DFT results

We ran DFT (r2SCAN) on Hf₂N₂S (P6₃/mmc) and found that its energy above the ground-state hull is 0.0 meV atom⁻¹, its cohesive energy (E_coh) is 7.05 eV per atom, its crystallographic density D_x is 9.75 g/cm³ and its ΔE_f with SOC is -1.991 eV per atom.

We ran DFT (r2SCAN) on CaYbH2Cl2 (P4mm) and found that its n(Yb 5d) per atom summed over filled states is 1.3, its centroid of the occupied Yb 5d PDOS (E_VBM = 0) is -5.60 eV, its n(Yb 4f) per atom summed over filled states is 13.9, its centroid of the occupied Yb 4f PDOS (E_VBM = 0) is -0.06 eV, its n(H 1s) per atom summed over filled states is 1.4 and its centroid of the occupied H 1s PDOS (E_VBM = 0) is -4.84 eV.

We ran DFT (r2SCAN) on Cu7GaAl4 (P-1) and found that its n(Al 3p) per atom summed over filled states is 2.6 and its mean energy of the filled aluminum 3p states measured from the Fermi level is -4.52 eV.

When MnBaTlBr₅ (C2/c) is calculated with r2SCAN+U+rVV10, the magnitude of the Mn spin magnetic moment with spin-orbit coupling is 4.43 μB.

When In₄PdIrBa₂ (Amm2) is calculated with DFT (r2SCAN), the average Bader charge of Ba is 1.21 e, the average Bader charge of Ir is -1.42 e, the average Bader charge of Pd is -1.01 e and the average Bader charge of In is 0.00 e.

When LaMgGa4 (P6/mmm) is calculated with DFT (r2SCAN), the average Bader charge of La is 1.36 e, the average Bader charge of Mg is 1.53 e and the average Bader charge of Ga is -0.72 e.

When La3CuSe6 (P21/m) is calculated with r2SCAN+rVV10, the distance between the nearest copper and selenium atoms is 2.38 angstrom, the d_NN(Se–Se) is 2.46 angstrom and the distance between the nearest lanthanum and selenium atoms is 2.90 angstrom.

We ran DFT (r2SCAN) on BiPt₂Ca₂ (C2/c) and found that its bulk modulus K is 74 GPa.

We ran DFT (r2SCAN) on InMg₂Ca₆ (P-3m1) and found that its Re ε_r at 633 nm wavelength is -8.8 and its imaginary part of the relative permittivity at 633 nm is 6.6.

When NiY₈Te₄Se₃ (R-3m) is calculated with r2SCAN+rVV10, the electronic density of states at the Fermi level N(E_F) is 0.35 per eV per atom.

When AlY₄Sb (F-43m) is calculated with DFT (r2SCAN), the average Bader volume of Y is 22.8 Å3, the average Bader volume of Al is 38.3 Å3 and the average Bader volume of Sb is 40.8 Å3.

When GaNiTi (P6₃/mmc) is calculated with DFT (r2SCAN), the Ti 3d contribution to N(E_F) in states per eV per Ti atom is 0.70, the Ni 3d contribution to N(E_F) in states per eV per Ni atom is 0.41, the Ga 4s contribution to N(E_F) in states per eV per Ga atom is 0.018 and the Ga 4p contribution to N(E_F) in states per eV per Ga atom is 0.23.